BeZn4S3Te2 [R3m], (11-20) surface, 3.9 Å film; r2SCAN+rVV10+SOC (remark: doubtful: it includes the strain energy of another functional's geometry); surface formation energy: 0.29 J m-2
LaO₄V (001) surface [I4₁/a, no. 88], film thickness 11.9 Å; DFT-PBEsol; surface formation energy: 0.65 J m-2
SrY4In5 [P4/mmm], (110) surface, 5.3 Å film; DFT-PBEsol; surface formation energy: 0.91 J m-2
Fe3GaAl2 [P4/mmm], (110) surface, 8.1 Å film; DFT-r2SCAN (remark: doubtful: it includes the strain energy of another functional's geometry); surface formation energy: 1.25 J m-2
Au5Ag4Ge [P4/mmm], (101) surface, 11.4 Å film; DFT-PBEsol; surface formation energy: 1.08 J m-2
Ag4Zn2Ga5 [C2/m], (001) surface, 18.9 Å film; BEEF-vdW (remark: doubtful: it includes the strain energy of another functional's geometry); surface formation energy: 0.77 J m-2
Ag₂LaY (110) surface [Fm3̄m, no. 225], film thickness 7.8 Å; PET-MAD-S 1.6 (machine-learned potential); surface formation energy: 0.91 J m-2
CMo₂ (112̄0) surface [R3̄m, no. 166], film thickness 5.9 Å; DFT (LDA) (remark: doubtful: it includes the strain energy of another functional's geometry); surface formation energy: 3.76 J m-2